Calculated properties

Q: What does LAK on r2SCAN geometries give for an O atom (bonded to 3 Ga; 3.43 Å from the defect) at interstitial H (charge +1; as a hydroxyl; nearest metals Ga at 2.3 Å, Ga at 2.4 Å, Ga at 2.4 Å, Ga at 2.8 Å and Ga at 3.0 Å) in amorphous Ga2O3 (remark: such values missed their lab check; a learned potential made the glass)?
A: The C_Q (e²qQ/h) of ¹⁷O is 4.02 MHz.

Q: What does LAK on r2SCAN geometries give for an O atom (bonded to 1 In, 2 Ga and 1 Zn at 1.84 to 2.27 Å) in low-density a-InGaZnO4 (ρ = 5.53 g/cm³) (pristine, quenched model 1) (remark: such values missed their lab check; a learned potential made the glass)?
A: The C_Q (e²qQ/h) of ¹⁷O is -2.82 MHz.

Q: What does HSE06 on r2SCAN geometries give for an O atom (bonded to 2 In and 2 Zn; 2.91 Å from the defect) at an O vacancy holding one H (charge +1; as H on metal; the missing O was bonded to 2 In and 2 Zn; nearest metals Zn at 1.8 Å, Zn at 2.3 Å, In at 2.5 Å, In at 2.6 Å and Zn at 2.8 Å) in a-InZnO (In:Zn = 1:3) (remark: such values missed their lab check; a learned potential made the glass)?
A: The C_Q (e²qQ/h) of ¹⁷O is -3.83 MHz.

Task: estimate the LAK on r2SCAN geometries result for an O atom (bonded to 2 In and 1 Ga; 3.45 Å from the defect) at interstitial H (charge -1; as a hydroxyl; nearest metals In at 2.7 Å, In at 2.8 Å, In at 2.9 Å, Ga at 2.9 Å and Zn at 3.1 Å) in amorphous oxide with a metal composition of In:Ga:Zn = 3:1:1 (remark: such values missed their lab check; a learned potential made the glass; it may ionize in a larger cell; metals trap two of the electrons, and in HSE06 such forms are almost never as stable as charge +1; includes a lasting rearrangement of the glass).
Answer: C_Q (e²qQ/h) of ¹⁷O 5.31 MHz